DFT results

With r2SCAN with half a core hole, we obtain for an O atom (neighbours Ga at 1.86 Å (which has 4 O), Zn at 1.95 Å (4 O), In at 2.09 Å (4 O)) in amorphous InGaZnO4 (cooled at 270 K/ps) (defect-free, quenched sample 2, 1 eV broadening, energy scale calibrated to ZnO's measured peak) (remark: not checked against measurements; a learned potential made the glass) an O K-edge peak absorption cross section (single peak) of 1.64 Mb.